First-principles data

* LiNbO3-type ReLiO3(11-20), 10.1 Å slab: AM05 work function 4.39 eV
* tetragonal InY2LaO (P4/mmm, tetragonal), neutral O vacancy, 30-atom simulation cell: r2SCAN density of states within about 0.4 eV of the Fermi level 0.670 states/eV per atom
* tetragonal LuLiS2 (I4_1/amd, tetragonal): PET-OMAD-S (machine-learned potential) bulk modulus 60 GPa
* AlGaCo2, film, in (110) orientation,, ca. 8 Å thick, outermost aluminum exchanged for hafnium: HSEsol density of states within about 0.2 eV of the Fermi level 0.233 states/eV per atom
* cubic TlNaRb2F6 (Fm-3m, cubic), neutral Tl antisite on the Rb site, 40-site supercell, all Δμ = 0 relative to the elemental phases: LDA (remark: doubtful: it includes the strain energy of another functional's geometry) defect formation energy 2.51 eV
* monoclinic NbHf4C2N3 (Cm, monoclinic), H substituting for C (site 1 of 2), 1-in-6 replacement: r2SCAN+SOC density of states within about 0.4 eV of the Fermi level 0.289 states/eV per atom
* trigonal HgCd2MgS4 (P3m1, trigonal), neutral Mg vacancy, 32-atom simulation cell: ωB97X (remark: doubtful: the moment doesn't fit the electron count, so bands are partly filled on this k-mesh) calculated widest gap near the Fermi level 1.392 eV, calculated gap between filled and empty levels 0.000 eV, net spin moment of the cell 1 μB, largest spin moment on one atom 0.328 μB
* Mn3SnN (Cmcm): PBEsol lattice constant a 2.975 Å, lattice constant b 10.52 Å, lattice constant c 7.723 Å, density 8.181 g/cm³, mean distance to the nearest neighbour 2.065 Å, mean distance from N to its 6 nearest neighbours 1.936 Å
* hexagonal Sn2Pd6Te (P-62m, hexagonal), neutral Pd vacancy (12-fold site), 27-atom simulation cell: r2SCAN mean outward shift of the defect site's first shell of neighbours -0.038 Å, largest shift of a host atom 0.143 Å
* BiRhO3 (Pnma), (001) surface, 10.6 Å film: HSE06 (remark: doubtful: the cells may differ in a second way, such as a distortion that only some of them made, so their differences needn't come from the stated change) electron affinity 3.88 eV
* monoclinic AlAu6Pd2(100) (C2/m, monoclinic), 7.0 Å slab: PBEsol density of states within about 0.2 eV of the Fermi level 0.335 states/eV per atom
* monoclinic Ga8Te3Se3S2 (Cm, monoclinic), neutral Ga vacancy (site 8 of 8), 32-atom simulation cell: TASK calculated widest gap near the Fermi level 1.319 eV, calculated gap between filled and empty levels 0.000 eV
* orthorhombic Bi2Sr2O5 (Pnma, orthorhombic), Ge substituting for Bi (site 1 of 2), 1-in-8 replacement: r2SCAN+rVV10 calculated widest gap near the Fermi level 0.716 eV, calculated gap between filled and empty levels 0.716 eV
* monoclinic Mo2W3S7Se3 (Cm, monoclinic), two-dimensional structure, 1L: HISS+SOC (remark: doubtful) electron affinity 3.77 eV
* Mn4Co3Ni (I4/mmm): PET-OMat-S (machine-learned potential) shear modulus (Hill average) 85.35 GPa, Young's modulus (Hill average) 219.1 GPa, elastic constant C11 295.7 GPa, elastic constant C12 78.80 GPa, elastic constant C13 129.0 GPa, elastic constant C33 251.6 GPa
* trigonal Zn2Ni2Ge(10-10) (P-3m1, trigonal), 10.2 Å slab: PBEsol density of states within about 0.2 eV of the Fermi level 0.437 states/eV per atom